{"formula": "free pair of neutral krypton and indium atoms", "case": "lowest electronic state found, unrestricted calculation", "xc": "scalar-relativistic PBE0", "remark": "unlike r2SCAN's", "net number of unpaired spins (0.6 Å apart)": 1}
{"formula": "a-InGaZnO4 (cooling rate 270 K/ps)", "case": "In atom (bonded to 6 O; 3.28 Å from the defect) at interstitial H (charge +1; as a hydroxyl; nearest metals Ga at 2.4 Å, In at 2.6 Å, In at 2.8 Å, Zn at 2.9 Å and Ga at 3.1 Å)", "xc": "r²SCAN", "remark": "not checked against measurements; a learned potential made the glass; without the cell's charged background, about 0.2 eV higher per unit of positive charge; with the core hole its sign may differ", "initial-state In 1s binding-energy shift (relative to its element's mean in the defect-free film) [eV]": -0.19, "initial-state In 1s binding-energy shift (relative to the same atom without the defect) [eV]": 0.08}
{"formula": "NiSi (nickel monosilicide)", "sg": "Pnma", "case": "H atoms dispersed at random in the lattice interstices, c = 6.2/100 per lattice site", "xc": "r2SCAN on PBEsol geometries", "rough share of the projected density of states at the Fermi level (on Ni) [%]": 80, "rough share of the projected density of states at the Fermi level (on Si) [%]": 20, "rough share of the projected density of states at the Fermi level (on H) [%]": 0.0}
{"formula": "monoclinic zirconium oxide", "sg": "P21/c", "case": "rhenium atom occupying a zirconium lattice site (Re_{Zr}), spin magnetic moments of 2 and 1 μB in charge states -1 and -2, respectively, metastable in charge state -1", "xc": "DD-r2SCAN", "remark": "one charge is never the lowest (negative U); the spin is unsure; such values missed their lab check", "vertical photoionization energy (electron release from charge -2) [eV]": 1.77}